Simulation summary

Calculations on Cu₃PAs (Pmm2, orthorhombic) with PBEsol yield an a of 3.748 angstrom, a b of 3.820 angstrom, a lattice constant c of 5.506 angstrom, a density of 6.246 g/cc, a mean nearest-neighbour distance of 2.299 angstrom and an average distance from Cu to its 6 nearest neighbors of 2.465 angstrom. Calculations on HfZnSb₂ (R3m, rhombohedral) with PBE yield an a of 4.519 angstrom and a lattice constant c of 21.83 angstrom.